LDA + Kubo-Greenwood on PBEsol geometries run on Rh (metallic rhodium) (Fm-3m, cubic), randomly distributed substitutional Nb on Rh sites, 5.8 defects per 100 lattice sites, static lattice, directionally averaged finished: electrical resistivity in the T → 0 limit = 14.6 μΩ-cm, concentration-normalised residual resistivity of the defects = 2.5 μΩ cm per % of sites